Q: What does rev-vdW-DF2 give for NbS2 [Cmcm]?
A: The DOS near EF (about ±0.4 eV) is 0.715 states/eV per atom.

Task: estimate the r2SCAN-L result for a neutral Ni vacancy (site 1 of 3) in Ni7B3 [P63mc] (40-atom cell).
Answer: DOS near EF (about ±0.4 eV) 0.601 states/eV per atom

Q: What does r2SCAN give for Ir-site Pt in BaIrSnGe [P4/nmm] (1/8 substitution)?
A: The DOS near EF (about ±0.4 eV) is 0.440 states/eV per atom.

Task: estimate the r2SCAN result for a neutral Ag vacancy (12-fold site) in SrAg5Al7 [Cm] (26 atoms per supercell).
Answer: DOS near EF (about ±0.4 eV) 0.252 states/eV per atom

Task: estimate the PBEsol result for Sc-site Y (5-fold site) in Sc2Te [I4/mmm] (1/20 substitution).
Answer: DOS near EF (about ±0.4 eV) 0.910 states/eV per atom

Q: What does r2SCAN give for Al8Si [I4/mmm]?
A: The DOS near EF (about ±0.4 eV) is 0.381 states/eV per atom.

Task: estimate the WC result for ZnAuAg3 [Cm].
Answer: DOS near EF (about ±0.4 eV) 0.280 states/eV per atom

Task: estimate the PBEsol result for Pt-site Pd (next to 1 Al, 7 Pt and 4 Zn) in Pt5Zn2Al [Pbam] (1/20 substitution).
Answer: DOS near EF (about ±0.4 eV) 0.381 states/eV per atom